DFT results

Compound & Symmetry & System & Functional & Remark & ⁶⁹Ga isotropic hyperfine coupling [MHz] & ⁶⁹Ga anisotropic hyperfine parameter b (A∥ = a + 2b) [MHz] \\
\hline
α-gallium nitride & - & pair made of fluorine on the nitrogen site and fluorine on the nitrogen site, charge +1, spin 1/2, about C1 symmetry, nucleus: Ga with 3 N at 1.95 to 1.99 Å, with the most spin & DD-PBE0 on HSE06 geometries & this charge is never the stable one; the isotropic part lacks core polarization & 1073 & 48.2 \\
beta-gallium oxide & C2/m & pair made of nitrogen on the oxygen site and zinc on the gallium site, charge +3, spin 1/2, on the Ga site with 4 O at a mean 1.84 Å and the O site with 3 Ga at a mean 1.91 Å, about Cs symmetry, nucleus: Ga with 4 O at 1.78 to 1.97 Å, 2.64 Å from the atom with the most spin, mean of 2 alike & DD-PBE0 on HSE06 geometries & the isotropic part lacks core polarization & 78.3 & 5.90 \\